Calculated properties

free-standing (101) slab of tetragonal (P42/nmc) Hf₀.₅Zr₀.₅O₂ with 6 cation layers, indexed on a 3.6 × 3.6 × 5.2 Å cell, Hf and Zr in alternate planes, 1×2 cell, bare, doped with 2 La for Hf and 1 O vacancy per 90 Å² cell, dopants in the second cation layer at the face with the lower vacuum level before doping / r2SCAN on r2SCAN+rVV10 geometries (remark: the same calculation in r2SCAN+rVV10 missed its lab check; the doped film is only metastable with the dopants in the middle) / segregation energy from the film's middle (negative if favorable): -0.559 eV per La
free-standing (101) slab of tetragonal (P42/nmc) ZrO₂ with 6 cation layers, 1 La replacing Zr plus 1 F replacing O per 45 Å² cell, dopants in the surface cation layer, no adsorbates, indices w.r.t. the 3.6 × 3.6 × 5.2 Å cell / PBEsol on r2SCAN+rVV10 geometries (remark: the same calculation in r2SCAN+rVV10 missed its lab check) / segregation energy from the film's middle (negative if favorable): -1.945 eV per La
6-cation-layer rutile (P42/mnm) TiO₂(110) slab in vacuum, dopants in the second cation layer: 1 La for Ti and 1 interstitial H in a bare 2×1 cell of 38 Å² / r2SCAN+rVV10 (remark: this method missed its lab check) / segregation energy from the film's middle (negative if favorable): -0.816 eV per La